MoCo8 (I4/mmm), (001) surface, 7.0 Å film by PET-OMat-S (machine-learned potential) -> surface energy 2.7 J/m²
triclinic Al₃As₂Sb (P1, #1), Zn_Al (site 4 of 6), sublattice concentration 1/12 by DFT (r2SCAN) -> substitution energy 0.9 eV
tetragonal TiTa₂Si₂ (P4/mbm, #127), Ge_Si, sublattice concentration 1/12 by DFT (PBEsol) -> density of states within about 0.4 eV of the Fermi level 0.363 states/eV per atom
tetragonal Ti₈Ag₄Al₁₉Fe (I4/mmm, #139) by DFT (PBEsol) -> density of states within about 0.4 eV of the Fermi level 0.490 states/eV per atom, spin polarisation near the Fermi level -9.29 %, largest spin moment on one atom 1.938 μB